DFT results

w-aluminum nitride, substitutional zirconium impurity at the aluminum site, charge 0, spin 1/2, about Cs symmetry, nucleus: Al with 4 N at 1.87 to 1.92 Å, 2.95 Å from the atom with the most spin, mean of 2 alike / r²SCAN on HSE06 geometries / ²⁷Al CQ -3.96 MHz / ∫(ρ↑ − ρ↓) dV over the atom's Voronoi cell 0.018 electrons